First-principles data

At the GGA-PBE level, the neutral Na vacancy (V_Na) in Na2PtC2 [P-3m1, trigonal] (calculated in a cell of 30 atoms) shows a total magnetization of the cell of 0.987 μ_B and a largest local spin magnetic moment μ_spin of 0.106 μ_B.
At the RPBE+D3(BJ) level, a Cl-for-S substitution (Cl_S) (site 2 of 2) in Sn3S2Se4 [P3m1, trigonal] (dopant: Cl, 25%) (remark: doubtful) shows a total magnetization of the cell of 0.277 μ_B and a largest local spin magnetic moment μ_spin of 0.113 μ_B.
According to r²SCAN, the neutral P vacancy (V_P) (site 2 of 2) in Al4P3As [Amm2, orthorhombic] (calculated in a cell of 32 atoms) has a total magnetization of the cell of 1 μ_B and a largest local spin magnetic moment μ_spin of 0.079 μ_B.
At the GGA-PBE level, the neutral Ga vacancy (V_Ga) (site 2 of 3) in In2Ga3AlN6 [Pm, monoclinic] (calculated in a cell of 24 atoms) (remark: doubtful: the moment doesn't fit the electron count, so bands are partly filled on this k-mesh) shows a total magnetization of the cell of 1.749 μ_B and a largest local spin magnetic moment μ_spin of 0.444 μ_B.
According to GGA-PBE, a P-for-S substitution (P_S) in InAlS3 [R3c, rhombohedral] (1 out of 18) (remark: doubtful: the moment doesn't fit the electron count, so bands are partly filled on this k-mesh) has a total magnetization of the cell of 0.875 μ_B and a largest local spin magnetic moment μ_spin of 0.194 μ_B.
According to LDA, a Ta-for-Hf substitution (Ta_Hf) in hafnium dioxide [P42/nmc, tetragonal] (1 out of 8) has a total magnetization of the cell of 0.988 μ_B and a largest local spin magnetic moment μ_spin of 0.634 μ_B.
According to PBE+D3(BJ), the neutral N vacancy (V_N) (site 4 of 8) in SiGe5N8 [Pm, monoclinic] (calculated in a cell of 28 atoms) (remark: doubtful) has a total magnetization of the cell of 0.270 μ_B and a largest local spin magnetic moment μ_spin of 0.093 μ_B.
According to PW91, a N-for-O substitution (N_O) in alpha-quartz silicon dioxide (1 out of 18) has a total magnetization of the cell of 1 μ_B and a largest local spin magnetic moment μ_spin of 0.715 μ_B.
According to PBE0, a Pb-for-Li substitution (Pb_Li) in B1 lithium hydride (1 out of 27) (remark: doubtful) has a total magnetization of the cell of 0.250 μ_B and a largest local spin magnetic moment μ_spin of 0.013 μ_B.
According to GGA-PBEsol, a Ga-for-Ni substitution (Ga_Ni) in ZnNi3O4 [R-3m, rhombohedral] (1 out of 12) (remark: doubtful: the moment doesn't fit the electron count, so bands are partly filled on this k-mesh) has a total magnetization of the cell of 1.474 μ_B and a largest local spin magnetic moment μ_spin of 1.278 μ_B.
According to r²SCAN, a Pb-for-Al substitution (Pb_Al) in MgScAlO4 [R3m, rhombohedral] (1 out of 4) (remark: doubtful) has a total magnetization of the cell of 0.125 μ_B and a largest local spin magnetic moment μ_spin of 0.021 μ_B.
At the RPBE level, a neutral Ni vacancy in NiO [R-3m] (28-atom cell) shows a total magnetization of the cell of 0.000 μ_B and a largest local spin magnetic moment μ_spin of 1.391 μ_B.